DFT results

Crystal	Space group	System	Method	Result
3R-NbS2	R3m	+1% biaxial strain in the (0001) plane	HSE06+D3(BJ)	volume 18.4 Å³ per atom
KSc2BiO6 (potassium scandium bismuth oxide)	R3	at 8 GPa	DFT-PBEsol	volume 12.6 Å³ per atom
Ag4Ge2TeS5	Cm	-	DFT-HSE06	formation energy -0.28 eV per atom
MgCN2	P63/mmc	+6.75% shear strain between [1-100] and [0001]	OFR2	energy relative to the unstrained cell 0.489 meV/atom; shear stress 0.426 GPa